First-principles data

Crystal, Space group, Theory, Result
C₂₄H₃₈Br₂NiO₂P₂, #2, r2SCAN+rVV10, electron effective mass m* 12.00 m_e
BiLi₃O₃, #2, r²SCAN, DOS effective mass md* of the conduction band 2.4 m_e; conduction band effective density of states Nc at room temperature 9.2e+19 per cm³; energy separation to the next conduction band 0.56 eV; effective mass of holes 3.7 m_e; mdh* 4.3 m_e; valence band effective density of states Nv at room temperature 2.3e+20 per cm³